First-principles data

According to revTPSS, Mo4SSe5Te2 [Pm] has a harmonic mean of the directional hole effective masses of 1.113 mₑ.

According to PBE+D2, chalcopyrite BeSiAs₂ has a harmonic mean of the directional hole effective masses of 0.218 mₑ.

According to PBEsol, orthorhombic BaSnTi₂O₆ [Pmm2, orthorhombic] has a harmonic mean of the directional hole effective masses of 0.624 mₑ.

According to LAK, hexagonal MgTe [P6₃mc, hexagonal] has a harmonic mean of the directional hole effective masses of 0.528 mₑ.